1. amorphous oxide of Ga and Zn in the atomic ratio 5:1, O atom (neighbours Ga at 1.78 Å (which has 4 O), Ga at 1.82 Å (4 O); 2.51 Å from the defect) at an O vacancy with two H 3.8 and 4.0 Å away (charge +1; as unbonded H and H on metal; the missing O was bonded to 3 Ga; the metals nearest to the vacant site are Ga at 1.7 Å, Ga at 2.1 Å, Ga at 2.5 Å, Ga at 3.0 Å and Ga at 3.4 Å): HSE06 on r2SCAN geometries (remark: a learned potential made the glass; this form is never the stable one in HSE06) atomic s spin population ρ_s in the PAW sphere 0.002 electrons, spin-up minus spin-down p occupancy of the atom's PAW sphere 0.061 electrons